First-principles data

With HSE, we obtain for CaGa2O4 (Pna21) an assured m*$_{DOS}$,e (HSE06) of 0.38 m_e and a minimum direct CB1–CB2 splitting near the CBM (HSE06, up to 5 eV) of 1.76 eV.
Calculations on Nd(OH)3 (P63/m) with HSE (remark: without spin-orbit coupling) yield an assured m*$_{DOS}$,e (HSE06) of 0.58 m_e and a minimum direct CB1–CB2 splitting near the CBM (HSE06, up to 5 eV) of 1.54 eV.
With HSE, we obtain for SrGd2O4 (Pnma) (remark: without spin-orbit coupling) an assured m*$_{DOS}$,e (HSE06) of 0.88 m_e and a minimum direct CB1–CB2 splitting near the CBM (HSE06, up to 5 eV) of 0.36 eV.
Calculations on BiSbS$_{3}$ (C2/m) with HSE yield an assured m*$_{DOS}$,e (HSE06) of 0.87 m_e and a minimum direct CB1–CB2 splitting near the CBM (HSE06, up to 5 eV) of 0.61 eV.